First-principles data

compound, space group, case, theory, remark, result
EuNiSi3, I4mm, -, r2SCAN, -, calculated bandgap 0.00 eV
monoclinic AgSe3Sn2, C2/m, (22-1) surface plane, r2SCAN+rVV10, -, E_vac − EF 4.62 eV
NbNi12Ga3, P4/mmm, -, r2SCAN, the magnetic order is undecided, net spin moment 0.11 Bohr magnetons per atom
hexagonal BiCuSr, P6_3/mmc, -, r2SCAN, with spin-orbit coupling, decomposition energy ΔEd (compound minus competing phases) 52 meV per atom
triclinic MgMo3S4, P-1, -, r2SCAN, -, crystallographic density Dx 5.15 g/cm3; decomposition energy ΔEd (compound minus competing phases) -16 meV per atom; cohesion energy 4.79 eV per atom
CaMgZn, Amm2, (120) surface, r2SCAN, -, E_vac − EF 3.13 eV
monoclinic Ga4Mg7Sm3, C2/m, -, r2SCAN, -, volume per atom 22.5 Å³/atom
rhombohedral AlCOSc, R-3m, -, r2SCAN+rVV10, -, enthalpy of formation -1.95 eV per atom
monoclinic ordered AuIn0.5Ga0.5, P2_1/m, (001) surface plane, r2SCAN, -, γ_surf 0.65 J m-2
triclinic ordered Ag2Ge0.875Si0.125O3, P1, (111) surface plane, r2SCAN, -, γ_surf 0.71 J m-2
monoclinic As3Ba, C2/m, -, r2SCAN+rVV10, -, shear modulus G 26 GPa; elastic modulus 64 GPa
BaRuB, P4/nmm, -, r2SCAN, -, volume per atom 25.7 Å³/atom
tetragonal Al2Ta, I4_1/amd, -, r2SCAN, -, average formation energy E_f for a vacancy set 0.99 eV
In2AlSb3, I-4m2, -, r2SCAN+rVV10, -, volume per atom 32.7 Å³/atom
La2C, R-3m, (0001) surface, r2SCAN, -, γ_surf 0.48 J m-2
monoclinic Br6PbPt, C2/c, -, r2SCAN+rVV10, -, net spin moment 0.00 Bohr magnetons per atom